r2SCAN+rVV10 predicts that isolated cesium atom on a free-standing hexagonal BN monolayer with a quadruple vacancy, formed by removing one N atom and the three atoms bonded to it (at the transition state for passing through) has an E_def(sheet) of 0.61 eV. r2SCAN meta-GGA predicts that the W(i) defect in 4H-SiC (net spin 0 μB at charge +2 and 1 μB at charge +1) (remark: such values missed their lab check) has a FWHM at 0 K of the luminescence from electron capture by a centre of charge +2 of 0.28 eV and a PL band width W(0 K) for hole capture by the +1 state of 0.29 eV.